{"compound": "zincblende InP", "system": "gold-for-indium substitution, net spin 3 μB at charge +1 and 2 μB at charge 0", "method": "DD-r2SCAN", "remark": "the spin is unsure; from an extrapolated curve; such barriers missed their lab check, and real ones can be far lower", "classical electron trapping barrier from configuration-coordinate potential energy curves, defect charge +1 before capture [eV]": 2.34}
{"compound": "P-4m2 Si₃Ge with 7.5×10²⁰ B atoms/cm³ occupying 6.25% of the Ge positions", "system": "ordered alloy, periodic array of neutral dopants, at the undoped r2SCAN lattice, no spin-orbit coupling", "method": "TASK on r2SCAN geometries", "remark": "not checked against measurements", "ΔE_VBM (doped minus undoped, host cores aligned) [eV]": 0.072, "spectral weight retained by the valence band edge [%]": 99, "proportion of the VBM wavefunction residing on B [%]": 2.0, "CBM energy of the doped crystal relative to the pristine CBM, after alignment at the host cores [eV]": 0.082, "CBM spectral weight [%]": 96, "B-projected weight of the conduction-band edge [%]": 0.6}
{"compound": "the gas-phase dissociative ionization e⁻ + ScO(OH) → Sc(OH)⁺ + O + 2 e⁻", "method": "B2GP-PLYP-D3(BJ)//ωB97X-D3(BJ)", "remark": "not checked against measurements", "thermochemical threshold at 0 K [eV]": 13.00}
{"compound": "amorphous HfO₂ with 6.7×10¹⁴ OH/cm²", "system": "reaction [C6H6N]* + MoO2Cl2 → Cl* + [C6H6N]MoO2Cl at a full inhibitor layer of aniline (bound by aniline + OH* → C6H6N* + H2O; 4.2 per nm²), 1.19 nm² cell", "method": "HSE06-D3(BJ)//r2SCAN+rVV10", "remark": "not checked against measurements; in the adsorbed product the ligand only bridges to the surface; one patch of a glass that a learned potential made", "ΔE_rxn (separated reactants → adsorbed products) [eV]": 0.01}
{"compound": "HfSe₂ monolayer on a polar single-layer CuInP₂Se₆ substrate", "system": "√3×√3 on 1×1 cells, rotated by 30°, the polar layer strained to fit, the polar layer's dipole away from HfSe2, which lies on its side without the Cu", "method": "HSE06-D3(BJ) on r2SCAN+rVV10 geometries", "remark": "not checked against measurements", "step in the planar-averaged electrostatic potential, upper vacuum minus lower [V]": -0.390}
{"compound": "O-terminated TiN(111) (1 ML of O on the sites of the next N layer, with H on one third of the O atoms)", "system": "C atom (in C4H8O; bonded to 3 H and C) of reacted butanal (turned into C4H9O2 (with OH from the slab, on Ti)), coverage 1.08 per nm²", "method": "r2SCAN+rVV10", "remark": "an idealized termination; other products may be lower", "length of the C–H bond [angstrom]": 1.09, "length of the C–C bond [angstrom]": 1.52, "height along the surface normal, measured from the adsorbate-free slab's topmost heavy atom [angstrom]": 3.2}
{"compound": "the third transition state in the aqueous cleavage of the Si-N bond of Si(OPO(OH)2)(OH)2-NHSiH3 (a cluster model of nitride in phosphoric acid) by acid hydrolysis with H3O⁺", "system": "3 further explicit waters, etchant at 1 mol/L, associative path; at this point: Si-N breaks", "method": "B3LYP-D4/C-PCM", "Si–N(leaving group) distance [angstrom]": 2.565, "imaginary frequency magnitude [cm^-1]": 107}
{"compound": "NH3 adsorbed on Si-terminated ZrSi2(021) (axes c < a < b)", "method": "optB88-vdW//rev-vdW-DF2", "remark": "the same calculation in rev-vdW-DF2 missed its lab check", "adsorption energy ΔE_ads (exothermic negative) [eV]": -0.96}
{"compound": "4H-SiC", "system": "pair made of a boron-for-silicon substitution and a boron-for-silicon substitution, 4H polytype, charge -1, spin 1/2, on the hexagonal site of Si and the hexagonal site of Si, about C1 symmetry, nucleus: C with 1 B at 1.67 Å and 2 Si at 1.87 Å, with the most spin", "method": "HSE06", "smallest-magnitude principal value of the ¹³C hyperfine tensor [MHz]": 15.8, "principal ¹³C hyperfine coupling constant of intermediate magnitude [MHz]": 16.4, "A(¹³C) principal value (largest in magnitude) [MHz]": 176, "part of the ¹³C hyperfine constant a_iso due to core-electron spin polarization [MHz]": -61.5}
{"compound": "the reaction SiH3SiH* → SiH3* + SiH* on Si-terminated tetragonal MoSi2(112)", "method": "harmonic transition-state theory on rev-vdW-DF2", "remark": "this method missed its lab check on barriers", "base-10 logarithm of the forward reaction rate constant in s⁻¹ at 200 °C": 5.6, "base-10 logarithm of the forward reaction rate constant in s⁻¹ at 300 °C": 6.7, "base-10 logarithm of the forward reaction rate constant in s⁻¹ at 400 °C": 7.5}
{"compound": "cyclic CCHCHCHCH adsorbed on the Ru(0001) surface", "method": "RPBE//rev-vdW-DF2", "remark": "the same calculation in rev-vdW-DF2 missed its lab check", "formation energy relative to CH₄(g) and H₂(g) [eV]": 6.38}
{"compound": "non-crystalline In–Ga–Zn oxide with [In]:[Ga]:[Zn] = 1:3:2", "system": "O atom (bonded to 3 Ga and 1 Zn; 2.87 Å from the defect) at an O vacancy (charge 0; the missing O was bonded to 1 In, 1 Ga and 1 Zn; nearest metals Ga at 1.4 Å, Zn at 1.6 Å, In at 2.4 Å, Ga at 3.1 Å and In at 3.4 Å)", "method": "HSE06 on r2SCAN geometries", "remark": "such values missed their lab check; a learned potential made the glass", "NQCC C_Q for ¹⁷O [MHz]": 3.85}
{"compound": "dissociation of AlH₂F into AlHF and H in the gas phase", "method": "B2GP-PLYP-D3(BJ)//ωB97X-D3(BJ)", "remark": "not checked against measurements", "BDE(0 K) [eV]": 3.51}
{"compound": "the reaction Mo(acac)* → Mo* + acac* on Mo(110)", "system": "acac: acetylacetonate", "method": "RPBE//rev-vdW-DF2", "remark": "the barrier may be far too high, as the path may not begin at the reactant's lowest pose", "forward activation barrier from the adsorbed reactant [eV]": 0.73}
{"compound": "interstitial Ru atom in a-SiOₓ (x = 1.5)", "system": "mean over cells' lowest sites", "method": "r2SCAN+rVV10 on r2SCAN geometries", "remark": "not checked against measurements; the glass is a bond-switching model; inside a band", "(1+/2+) thermodynamic transition level above the valence band edge [eV]": -0.38}
{"compound": "an O vacancy near the interface of Al2O3 on 4H-SiC(0001)", "system": "3.4 Å into the amorphous Al2O3 from interface 1, the Si face, (0001), of 4H-SiC against Al2O3, at a site bonded to 3 Al, Fermi level at the VBM of 4H-SiC, against O2 molecules", "method": "HSE06", "remark": "one site in one model; includes a wider rearrangement of the stack; not converged with the cell's size; not checked against measurements", "ΔH_f (q = +1) [eV]": 5.66}
{"compound": "clean Si(001)-2×1", "system": "reaction PH3(g) → PH2* + H* (dissociative adsorption) at the two atoms of one dimer (bare Si and bare Si), 2.36 nm² cell", "method": "transition-state theory on HSE06-D3(BJ)//r2SCAN+rVV10", "remark": "r2SCAN+rVV10 missed its lab check on barriers", "log10 of the rate constant in s⁻¹ from the adsorbed state at 400 °C": 7.1, "log10 of the rate constant in s⁻¹ from the adsorbed state at 600 °C": 8.4, "log10 of the rate constant in s⁻¹ from the adsorbed state at 800 °C": 9.2, "log10 of the rate constant in s⁻¹ from the adsorbed state at 1000 °C": 9.7}
{"compound": "bare W(110) surface", "system": "tricarbonyl(cycloheptatriene)molybdenum adsorbed on a full inhibitor layer of bis(dimethylamino)dimethylsilane (bound by SiMe2(NMe2)2 → SiC4H12N* + C2H6N*; 1.3 per nm²), 1.48 nm² cell, gas at 10 Pa", "method": "transition-state theory on r2SCAN+rVV10", "remark": "not checked against measurements; it binds more strongly between the inhibitors; with estimated vibrations", "log10(equilibrium coverage) of the molecularly adsorbed species at 250 °C, as a fraction of sites and with reactions neglected": -8.9}
{"compound": "first-order saddle point for formation of RuCl₃ and HCl from RuCl₄ and atomic H via gas-phase abstraction", "system": "quartet path", "method": "ωB97X-D3(BJ)", "length of the breaking Ru–Cl bond [angstrom]": 2.32, "Mayer bond index of the breaking Ru···Cl bond": 0.82, "H-Cl distance (forming bond) [angstrom]": 1.76, "Mayer bond order between the bond-forming H and Cl atoms": 0.29}
{"compound": "bare α-Al2O3(0001)", "system": "C atom (in C2H5Al; bonded to 3 H and C) of reacted AlEt3 (split into C2H5Al (on O) and 2 × C2H5 (on Al)), coverage 0.73 per nm²", "method": "r2SCAN on r2SCAN+rVV10 geometries", "remark": "other products may be lower", "Bader atomic charge q(C) in the electronic ground state [e]": 0.01, "final-state partial charge on C from Bader analysis, including the charge of the core hole [e]": -1.09, "increase in the adsorbate's Bader electron population with the core hole (an overestimate of the charge transfer)": 0.09}
{"compound": "hcp Ru(0001) / ~10 Å melt-quenched Ta₂ON / hcp Ru(0001) junction", "system": "the lowest in energy of 3 small samples, listed from the bottom up, close-packed rows parallel", "method": "r²SCAN", "remark": "a learned potential made the glass", "Q_Bader/A of the lower Ru [e/nm²]": -5.4, "electrons lost per unit area by the Ta₂ON (Bader analysis, negative if gained) [e/nm²]": 10.2, "net sheet charge density of the upper Ru (Bader partitioning) [e/nm²]": -4.9}
{"compound": "aqueous cleavage of the Si-Si bond of Si(OSiH3)(SiH3)(OH)-SiH3 (a cluster model of silicon with oxygen) by OH⁻", "system": "3 further explicit waters, etchant at 1 mol/L, associative path", "method": "ωB97M-V/SMD//B3LYP-D4", "remark": "this method missed its lab check; the change with temperature is unreliable", "effective activation Gibbs energy at 80 °C (maximum rise above the lowest preceding minimum, reactants included) [kJ mol⁻¹]": 52.2, "log10 of the Eyring rate constant per bond (s⁻¹) at 80 °C and 1 M etchant": 5.1}
{"compound": "aqueous cleavage of the In-N bond of [In(OH)3-NH2]⁻ (a cluster model of InN in an alkali) by HF with H3O⁺", "system": "3 further explicit waters, etchant at 1 mol/L, its parts already together, a path on which the metal first binds the new group", "method": "B3LYP-D4/C-PCM", "remark": "this method missed its lab check; the metal has fewer neighbors than in many solids, so may react far more easily than its film; the metal may hold too few waters; ωB97M-V's barriers on metals are below measured ones", "ΔG(lower → upper point) at T = 25 °C using the barrier-determining pair from ωB97M-V [kJ mol⁻¹]": 50.0}
{"compound": "gaseous GeMe(OMe)3", "system": "name: trimethoxy(methyl)germane", "method": "B2GP-PLYP-D3(BJ)//ωB97X-D3(BJ)", "remark": "not checked against measurements; the ion is at best metastable", "EA (adiabatic) [eV]": -0.49, "first VDE of the corresponding monoanion [eV]": 1.63}
{"compound": "interstitial O in amorphous Ga-Zn-O with an Ga/Zn atomic ratio of 1/5", "system": "at a site where it rests at charge 0 as a peroxide ion, with O bonded to Zn at 2.01 Å, Zn at 2.05 Å, Zn at 2.08 Å, and O bonded to Zn at 2.00 Å, Zn at 2.14 Å", "method": "HISS", "remark": "a learned potential made the glass; not checked against measurements, and a related check on crystals missed; a single hole may be bound too weakly; one site in one model; includes a lasting rearrangement of the glass; a lower form of another sort isn't counted", "effective correlation energy U_eff [eV]": -1.65}
{"compound": "the reaction Al(CH3)(Cp)* → Al(Cp)* + CH3* on Al-terminated γ-TiAl(110)", "method": "optB88-vdW//rev-vdW-DF2", "remark": "this method puts whole depositions too far uphill", "reaction energy E_rxn, non-interacting separate adsorbates [eV]": 0.02}
{"compound": "c-BP", "system": "oxygen-for-phosphorus substitution, charge +1, no free-carrier scattering, 1e20 defects/cm³", "method": "HSE06 (partly with r2SCAN force constants) + T-matrix and Boltzmann transport", "remark": "the same calculation in r2SCAN missed its lab check on dopants that give free carriers", "mean phonon-defect scattering rate τ⁻¹ at a frequency of 1.5 THz [ns⁻¹]": 0.10, "mean phonon-defect scattering rate τ⁻¹ at a frequency of 2 THz [ns⁻¹]": 0.32, "mean phonon-defect scattering rate τ⁻¹ at a frequency of 3 THz [ns⁻¹]": 1.7, "mean phonon-defect scattering rate τ⁻¹ at a frequency of 4 THz [ns⁻¹]": 6.0, "mean phonon-defect scattering rate τ⁻¹ at a frequency of 6 THz [ns⁻¹]": 47, "mean phonon-defect scattering rate τ⁻¹ at a frequency of 8 THz [ns⁻¹]": 86}
{"compound": "gas-phase dissociative electron attachment e⁻ + Ir(EtCp) → Ir⁻ + EtCp", "method": "PBE0-D3(BJ)//ωB97X-D3(BJ)", "remark": "not checked against measurements", "thermochemical threshold at 0 K [eV]": 1.51}
{"compound": "methylated amorphous SiO2 (a model of SiOCH), with 2.8 Si-CH3 and 1.4 OH per nm², carrying the product of O-H* + Ru(dmbd)(CO)3 → O-Ru(CO)3(dmbd·H)*", "system": "H2 adsorbed, 1.45 nm² cell", "method": "HSE06-D3(BJ)//r2SCAN+rVV10", "remark": "not checked against measurements; one patch of a glass that a learned potential made; the slab may have a lower form", "molecular ΔE_ads (negative for binding) [eV]": -0.08}
{"compound": "amorphous oxide of In and Ga in the atomic ratio 1:2", "system": "O atom (of those within 4 Å) whose 1s level changes most at an O vacancy (charge 0)", "method": "HSE06 on r2SCAN geometries", "remark": "such values missed their lab check; a learned potential made the glass; some sites include a lasting rearrangement of the glass", "unsigned ¹⁷O QCC (C_Q), avg. of 9 sites [MHz]": 4.92, "9-site minimum of the magnitude of C_Q = eQV_zz/h for O-17 [MHz]": 2.83, "9-site maximum of the magnitude of C_Q = eQV_zz/h for O-17 [MHz]": 6.18, "site-to-site variation in the absolute ¹⁷O quadrupole coupling constant C_Q (1σ, 9 sites) [MHz]": 1.10, "mean abs(C_Q) of ¹⁷O bonded to 2 In and 1 Ga (3 sites) [MHz]": 5.02, "mean abs(C_Q) of ¹⁷O bonded to 1 In and 2 Ga (3 sites) [MHz]": 4.76}
{"compound": "BH₃ adsorbed on the (111) face of rhodium with an existing adlayer of 1.3 acac/nm²", "system": "1.57 nm² cell, acac: acetylacetonate", "method": "rev-vdW-DF2", "remark": "this method missed its lab check on clean surfaces; the clean surface's cell may differ in width", "change in E_ads with respect to the pristine surface (positive = less strongly bound) [eV]": 0.02}
{"compound": "amorphous InGaZnO4 (cooled at 270 K/ps)", "system": "O atom (bonded to 3 In and 1 Ga; 3.64 Å from the defect) at an O vacancy (charge +2; the missing O was bonded to 1 In, 1 Ga and 1 Zn; nearest metals Zn at 2.1 Å, In at 2.5 Å, Ga at 3.0 Å, Ga at 3.1 Å and Ga at 3.5 Å)", "method": "HSE06 on r2SCAN geometries", "remark": "such values missed their lab check; a learned potential made the glass", "NQCC C_Q for ¹⁷O [MHz]": 3.07}